First-principles data

* hexagonal Zr2SbP (11-20) surface (No. 194), 9.5 Å film: DFT-PBEsol near-Fermi-level density of states (DOS, window half-width ≈ 0.2 eV) 0.453 states/eV per atom
* monoclinic Ge2STe (100) surface (No. 11), 17.3 Å film: DFT-r2SCAN valence band maximum below the vacuum level 4.65 eV
* trigonal Ga7AlTe4Se4 (No. 156), neutral Ga-site vacancy (V_Ga) (site 6 of 7), 48-atom cell, from the pure elements: rVV10 (remark: doubtful: a label or description may not fit the structure that was computed) energy of formation 1.57 eV
* TaNb2Fe8Al (P3m1): DFT-r2SCAN near-Fermi-level density of states (DOS, window half-width ≈ 0.4 eV) 0.763 states/eV per atom, spin polarization P close to the Fermi level 19.79 %, maximum site-projected spin moment 2.497 μ_B
* orthorhombic Ru2Si (No. 62), Ag incorporated on the Si sublattice (Ag_Si), 1 in 8: DFT (LDA) (remark: doubtful: it includes the strain energy of another functional's geometry) substitution energy 4.19 eV
* tetragonal HfTiGe (No. 129), neutral Ge-site vacancy (V_Ge), 24-atom cell, from the pure elements: r²SCAN-L (remark: doubtful: it includes the strain energy of another functional's geometry) energy of formation 4.05 eV
* orthorhombic GaAlAsSb (No. 26): DFT-r2SCAN harmonic average of the effective mass of holes over crystal directions 0.169 m_e
* trigonal Co2In3 (No. 164), neutral In-site vacancy (V_In) (11-fold site), 30-atom cell: DFT-r2SCAN (remark: doubtful: the cells may differ in a second way, such as a distortion that only some of them made, so their differences needn't come from the stated change) maximum host-atom displacement 0.576 Å
* orthorhombic BaNiSi (001) surface (No. 64), 7.5 Å film: BEEF-vdW electron work function 4.08 eV
* tetragonal FrLiMgTe2 (No. 119), neutral Li-site vacancy (V_Li), 25-atom cell, from the pure elements: DFT (LDA) (remark: doubtful: it includes the strain energy of another functional's geometry) energy of formation 2.92 eV
* HfZr4Ag (P4/mmm), neutral C interstitial, 24-atom cell, from the pure elements: TM (remark: doubtful: it includes the strain energy of another functional's geometry) energy of formation -2.00 eV
* hexagonal Ti5Pt3 (No. 193): DFT-r2SCAN near-Fermi-level density of states (DOS, window half-width ≈ 0.4 eV) 0.974 states/eV per atom